At the DFT-r2SCAN level, the ZnMn2C(11-20) surface (R3m) (5.6 Å thick film) shows a DOS within ~0.2 eV of EF of 0.420 states/eV per atom, a spin polarization near the Fermi level of 0.72 % and a largest local spin magnetic moment μ_spin of 3.213 μB.
According to DFT-PBEsol, the (0001) surface of VW8Mo4 (R-3m) (11.7 Å film) has a DOS within ~0.2 eV of EF of 0.707 states/eV per atom.
According to DFT-r2SCAN, the Hg2Rb4O(110) surface (C2/m) (12.3 Å thick film) has a DOS within ~0.2 eV of EF of 0.439 states/eV per atom.
According to r2SCAN+SOC, Zn4PtLa5 (P4/mmm) has a DOS within ~0.2 eV of EF of 0.916 states/eV per atom.
At the rMS-RPBEl level, the Ni2Hf2Mg(100) surface (P4/mbm) (7.2 Å thick film) shows a DOS within ~0.2 eV of EF of 0.784 states/eV per atom.
At the DFT-r2SCAN level, the (100) surface of Ta2SnSe4 (Imm2) (3.4 Å film) (remark: doubtful) shows a DOS within ~0.2 eV of EF of 0.479 states/eV per atom.
According to TASK, a film, in (110) orientation, of Ru2MnTa3 (slab thickness of about 9 Å) (remark: doubtful) has a DOS within ~0.2 eV of EF of 0.633 states/eV per atom.
At the DFT (LDA) level, the NiCo2Rh(100) surface (I4/mmm) (7.1 Å thick film) shows a DOS within ~0.2 eV of EF of 1.512 states/eV per atom, a spin polarization near the Fermi level of -55.62 % and a largest local spin magnetic moment μ_spin of 1.878 μB.
At the DFT-PBEsol level, the SnAg2Y2(100) surface (P4/mbm) (11.4 Å thick film) shows a DOS within ~0.2 eV of EF of 0.796 states/eV per atom.
According to DFT-PBEsol, the AgAuHf(110) surface (P4/mmm) (7.5 Å thick film) has a DOS within ~0.2 eV of EF of 0.601 states/eV per atom.
At the r2SCAN+rVV10 level, the FeWV2(110) surface (Fm-3m) (10.4 Å thick film) (remark: doubtful) shows a DOS within ~0.2 eV of EF of 0.662 states/eV per atom, a spin polarization near the Fermi level of -3.95 % and a largest local spin magnetic moment μ_spin of 2.745 μB.
According to DFT (LDA), CoPtCu4 (P-3m1) has a DOS within ~0.2 eV of EF of 0.616 states/eV per atom, a spin polarization near the Fermi level of -45.47 % and a largest local spin magnetic moment μ_spin of 1.510 μB.
According to DFT-r2SCAN, the Nb8Ta(100) surface (I4/mmm) (14.7 Å thick film) has a DOS within ~0.2 eV of EF of 1.065 states/eV per atom.
At the optPBE-vdW level, the AgAu2RhMg4(11-20) surface (R-3m) (6.8 Å thick film) (remark: doubtful) shows a DOS within ~0.2 eV of EF of 0.396 states/eV per atom.
At the optPBE-vdW level, the Al2GaNi4Y(11-20) surface (R-3m) (6.0 Å thick film) shows a DOS within ~0.2 eV of EF of 0.640 states/eV per atom.
According to DFT-PBEsol, the MoZr2Ge2(100) surface (P4/mbm) (13.6 Å thick film) has a DOS within ~0.2 eV of EF of 0.705 states/eV per atom.